[DFT (r2SCAN)] alpha-quartz silica, N dopant on an O site (N(O)), μ_tot(q = 0) = 1 μB, μ_tot(q = -1) = 0 μB: mass-weighted displacement ΔQ between charge states 0 and -1 = 1.68 amu^½ Å, maximum ionic displacement between the 0 and -1 charge states = 0.14 Å